Calculated properties

| Compound | Symmetry | Functional | net magnetic moment μ [Bohr magnetons per atom] |
|---|---|---|---|
| Mg2Ni2H5 | P4/mmm | r2SCAN meta-GGA | 0.0 |
| Rb2CrSe3 | Cmcm | r²SCAN+U | 0.3 |